DFT results

r2SCAN predicts that a nanosheet of U2O4BrCl has a net magnetization of 0.2 μB/atom.
PBEsol predicts that Ca6AlFeO2 (Fm-3m) (remark: doubtful) has a net magnetization of 0.1 μB/atom.
r2SCAN+rVV10 predicts that the (110) surface of TiMnPtAl (F-43m) (6.3 Å film) (remark: doubtful) has a net magnetization of 0.7 μB/atom.
SCAN+rVV10 predicts that Mn3SiGe (R-3m) has a net magnetization of 1.6 μB/atom.
r2SCAN gives the (110) surface of CrMnRuSb (F-43m) (8.6 Å film) a net magnetization of 2.0 μB/atom.
HSE06 predicts that the (11-20) surface of Fe5Ge (P-3m1) (8.0 Å film) has a net magnetization of 2.4 μB/atom.
BEEF-vdW gives the Ba3Ni2O6 (101) surface (I4/mmm, No. 139) (t_film = 7.6 Å) a net magnetization of 0.4 μB/atom.
PBEsol+SOC gives the (110) surface of CrIr (P4/mmm) (5.6 Å film) (remark: doubtful: the cells may be in different spin or electronic states, so their differences needn't come from the stated change) a net magnetization of 0.5 μB/atom.
r2SCAN gives the (001) surface of K2IrO4 (C2/m) (5.8 Å film) a net magnetization of 0.1 μB/atom.
HSE06 predicts that the Sc2IrCo (110) surface (Fm-3m, No. 225) (t_film = 11.1 Å) has a net magnetization of 0.2 μB/atom.
PBEsol predicts that a slab model of the (10-10) surface of CrPdP (thickness ≈ 11 Å, Mo substituted for the outermost Cr) has a net magnetization of 0.6 μB/atom.
EV93 gives a slab model of the (001) surface of MnBiSe2Br (thickness ≈ 13 Å, Sb substituted for the outermost Bi) a net magnetization of 1.0 μB/atom.
HSE06 gives the Fe3Co2Pt (10-10) surface (P-3m1, No. 164) (t_film = 10.5 Å) a net magnetization of 2.4 μB/atom.
HSE06 gives the GdAgSi (10-10) surface (P-62m, No. 189) (t_film = 12.1 Å) a net magnetization of 2.3 μB/atom.
vdW-DF-cx gives the (110) surface of CoNiSi (Pnma) (4.4 Å film) a net magnetization of 0.3 μB/atom.
PBEsol gives the Mg2V3O8 (100) surface (C2/m, No. 12) (t_film = 14.6 Å) a net magnetization of 0.2 μB/atom.
PBEsol gives the LiTbSe2 (11-20) surface (R-3m, No. 166) (t_film = 4.0 Å) a net magnetization of 1.5 μB/atom.
BEEF-vdW predicts that the KScRu2O6 (100) surface (Imm2, No. 44) (t_film = 8.4 Å) (remark: doubtful: the run may have ended in a false, metastable or unconverged electronic or spin state) has a net magnetization of 0.3 μB/atom.
r2SCAN+rVV10 predicts that the Cr2InCl6 (11-20) surface (P-31m, No. 162) (t_film = 12.4 Å) has a net magnetization of 0.8 μB/atom.
HSE06 gives the (001) surface of CrAl2 (I41/amd) (17.3 Å film) a net magnetization of 1.1 μB/atom.
HSE06 predicts that the Ti2Cu3Al (10-10) surface (P63/mmc, No. 194) (t_film = 12.8 Å) has a net magnetization of 0.6 μB/atom.
vdW-DF2 predicts that the Co3PdNi2 (101) surface (P4/mmm, No. 123) (t_film = 7.3 Å) has a net magnetization of 1.2 μB/atom.
PBEsol predicts that the RhCo (10-10) surface (P-3m1, No. 164) (t_film = 9.0 Å) has a net magnetization of 0.9 μB/atom.
r2SCAN+SOC gives CrIr3 (Pm-3m, No. 221) a net magnetization of 0.4 μB/atom.